DFT results

crystal	symmetry	theory	μ_spin(V) [μ_B]
Ru2VSi	Fm-3m	revPBE+D3	0.77
alpha-VIr	-	RPBE	0.00
tetragonal V5Si3	-	DFT (LDA)	0.00
layered LiVO2	-	LAK	1.48
AlV4S8	F-43m	DFT-PBEsol	0.00
CdI2-type VCl2	P-3m1	SCAN	2.44
NaV2O4	C2/c	PBE+U	1.41
Sr2(VO)3(SeO3)5	Pnma	HSE06+D3	0.70
A15 V3Ge	Pm-3n	DFT (LDA)	0.00
VAu2	Cmcm	revPBE+D3	1.77
MoPt2-type VPt2	-	PBE+D3	0.00
V4O7	P-1	rev-vdW-DF2	1.24